| compound | theory | remark | EES (hopping), descent saddle relative to terrace saddle [eV] | additional step-edge barrier for exchange descent, taken as descent saddle energy minus terrace saddle energy [eV] |
|---|---|---|---|---|
| a single Ta adatom at a B step (with a triangular microfacet) of Ir(111) | r²SCAN+rVV10 | this method missed its lab check on barriers | 0.605 | -0.027 |